According to PBEsol, the (010) Rh₅Sn surface [Cmmm] (d_slab = 5.8 Å) has a density of states within about 0.2 eV of the Fermi level of 1.543 states/eV per atom.

According to vdW-DF-C09, the (010) surface of Fe2HfSi2 [Pbcm] (6.9 Å film) (remark: doubtful) has a density of states within about 0.2 eV of the Fermi level of 0.523 states/eV per atom, a spin polarisation near the Fermi level of -1.84 % and a largest spin moment on one atom of 1.211 μB.

At the r2SCAN level, the (11-20) SrCuP surface [P-6m2] (d_slab = 14.1 Å) shows a density of states within about 0.2 eV of the Fermi level of 0.079 states/eV per atom.

At the HISS+SOC level, the (100) surface of La4RuIr [Cmmm] (18.8 Å film) shows a density of states within about 0.2 eV of the Fermi level of 0.455 states/eV per atom.

According to optB88-vdW, the (110) surface of Ba3LaAg4 [P4/mmm] (13.9 Å film) has a density of states within about 0.2 eV of the Fermi level of 0.995 states/eV per atom.

At the HSE06 level, a (001) slab of Sr₃AgIn (approximately 11 Å in thickness, {110}-oriented in the parent tetragonal frame, thallium in place of the outermost indium) (remark: doubtful) shows a density of states within about 0.2 eV of the Fermi level of 0.754 states/eV per atom.

According to PBEsol, the (101) ScHf₄Rh₅ surface [P4/mmm] (d_slab = 9.5 Å) has a density of states within about 0.2 eV of the Fermi level of 0.875 states/eV per atom.

According to PBEsol, the (11-20) surface of Sc2SbTe [R-3m] (8.2 Å film) has a density of states within about 0.2 eV of the Fermi level of 0.721 states/eV per atom.

According to HISS, the (110) surface of ThSi2-type YSi2 [I41/amd] (11.1 Å film) has a density of states within about 0.2 eV of the Fermi level of 0.356 states/eV per atom.

According to PBEsol, the (110) Pt₅PdCu₄ surface [P4/mmm] (d_slab = 3.9 Å) (remark: doubtful) has a density of states within about 0.2 eV of the Fermi level of 1.488 states/eV per atom.

At the PBEsol level, the (110) Ir₃Ni surface [Pmmm] (d_slab = 6.5 Å) shows a density of states within about 0.2 eV of the Fermi level of 1.520 states/eV per atom.

According to HSE06, the (100) CoPdNi surface [C2/m] (d_slab = 10.6 Å) has a density of states within about 0.2 eV of the Fermi level of 0.289 states/eV per atom, a spin polarisation near the Fermi level of -21.61 % and a largest spin moment on one atom of 2.269 μB.

At the HISS level, the (11-20) Sr₂NiCu surface [R3m] (d_slab = 4.2 Å) shows a density of states within about 0.2 eV of the Fermi level of 0.617 states/eV per atom.

At the optB88-vdW level, TaVB3 [Cmcm] shows a density of states within about 0.2 eV of the Fermi level of 0.339 states/eV per atom.

According to PBEsol, the (10-11) surface of Ti4C [R-3m] (5.1 Å film) has a density of states within about 0.2 eV of the Fermi level of 1.289 states/eV per atom.

At the HSE12s level, the (110) surface of Sc4Ni2GaGe4 [C2/m] (7.6 Å film) shows a density of states within about 0.2 eV of the Fermi level of 0.484 states/eV per atom.

According to r2SCAN, the (010) W₃Mo₂Ni surface [Amm2] (d_slab = 9.7 Å) has a density of states within about 0.2 eV of the Fermi level of 0.843 states/eV per atom.

At the r2SCAN level, the (10-10) FeIrGa surface [P-62m] (d_slab = 4.1 Å) shows a density of states within about 0.2 eV of the Fermi level of 0.637 states/eV per atom, a spin polarisation near the Fermi level of -17.47 % and a largest spin moment on one atom of 3.290 μB.

According to PBEsol, a (100) slab of BaAuNiSn₂ (roughly 9 angstroms thick, using the ordered phase's crystallographic axes) has a density of states within about 0.2 eV of the Fermi level of 0.718 states/eV per atom.

According to BLYP, the (100) YCuBi₂ surface [P4/nmm] (d_slab = 6.7 Å) has a density of states within about 0.2 eV of the Fermi level of 0.505 states/eV per atom.

According to HSE06, the (11-20) YCo₂Zn surface [R3m] (d_slab = 6.0 Å) has a density of states within about 0.2 eV of the Fermi level of 0.351 states/eV per atom, a spin polarisation near the Fermi level of 14.31 % and a largest spin moment on one atom of 2.034 μB.

At the HSE06 level, the (100) SrAg₂Al₂ surface [I4/mmm] (d_slab = 6.5 Å) shows a density of states within about 0.2 eV of the Fermi level of 0.360 states/eV per atom.

According to LDA, the (100) surface of Co2Cu5 [Immm] (3.7 Å film) has a density of states within about 0.2 eV of the Fermi level of 1.136 states/eV per atom and a largest spin moment on one atom of 1.814 μB.

At the r2SCAN level, the (10-11) ScFe₆Ge₆ surface [P6/mmm] (d_slab = 11.3 Å) (remark: not the ground state) shows a density of states within about 0.2 eV of the Fermi level of 0.503 states/eV per atom, a spin polarisation near the Fermi level of -19.56 % and a largest spin moment on one atom of 2.853 μB.

According to SOGGA, the (100) TaNb₂Si₂ surface [P4/mbm] (d_slab = 13.4 Å) has a density of states within about 0.2 eV of the Fermi level of 0.573 states/eV per atom.

At the HSE12 level, a two-dimensional crystal of TiSnSe₄ [C2/m] (layer count 4) shows a density of states within about 0.2 eV of the Fermi level of 0.178 states/eV per atom.

According to LDA, the (10-10) surface of NbIrIn [P-62m] (6.7 Å film) has a density of states within about 0.2 eV of the Fermi level of 0.878 states/eV per atom.

According to PBEsol, the (110) double perovskite Ba₂YOsO₆ surface (d_slab = 11.8 Å) (remark: not the ground state) has a density of states within about 0.2 eV of the Fermi level of 0.353 states/eV per atom, a spin polarisation near the Fermi level of -27.86 % and a largest spin moment on one atom of 1.196 μB.

At the vdW-DF-cx level, the (0001) Ti₄Co₃ surface [P6₃/m] (d_slab = 10.5 Å) shows a density of states within about 0.2 eV of the Fermi level of 0.995 states/eV per atom.

According to rev-vdW-DF2, La₂InGa [Fm-3m] has a density of states within about 0.2 eV of the Fermi level of 0.596 states/eV per atom and a mean Fermi velocity of 3.199 10⁵ m/s.

At the SG4 level, NiBiTe [P3m1] shows a density of states within about 0.2 eV of the Fermi level of 0.422 states/eV per atom and a mean Fermi velocity of 7.190 10⁵ m/s.

According to r2SCAN+SOC, the (110) Y₄ScAu₅ surface [P4/mmm] (d_slab = 9.9 Å) (remark: doubtful) has a density of states within about 0.2 eV of the Fermi level of 0.816 states/eV per atom.